First-principles data

We ran HSE06 on a neutral N interstitial in Hf5ZrN6 (space group R32) (48-atom cell) and found that its mean density of states in a window of roughly ±0.4 eV centred on E_F is 0.189 states/eV per atom.
We ran LDA on the (100) facet of calcium gold copper germanide (CaAuCuGe2) (space group I-4m2) (8.5 Å slab) (remark: doubtful: it includes the strain energy of another functional's geometry) and found that its surface energy σ is 1.26 J/m^2.